Computed values

r²SCAN+rVV10 predicts that a single tungsten adatom on Cu(100) whose surface layer is a quarter Pt (remark: a lower site may have been missed; the adatom is metastable, as it's lower once it enters or rearranges the surface; functionals disagree on its spin; the added element's arrangement is assumed) has a d_min(adatom–Pt) at the lowest-energy adsorption site of 2.42 Å, an adatom height at the lowest-energy site, relative to the outermost atom of the clean surface of 1.67 Å, a Bader charge in the ground-state adsorption site of 0.50 e and a magnitude of the adatom's Hirshfeld magnetic moment (spin only) at the lowest-energy site of 2.63 μ_B.
DFT-PBEsol gives a single Cr adatom at a B step (with a triangular microfacet) of Pt(111) a dNN(Pt) at the step foot of 2.45 Å, a Bader charge at the step's foot of 0.95 e and a magnitude of the Hirshfeld spin moment at the step's foot of 3.30 μ_B.